AlMe2Cl adsorbed on a free monolayer of MoSe2, molecular adsorbate, areal density 0.66 nm⁻²; r2SCAN+rVV10; shortest bond from adsorbate Al to surface Se 2.86 Å; largest change in Al–Cl bond distance upon adsorption 0.027 Å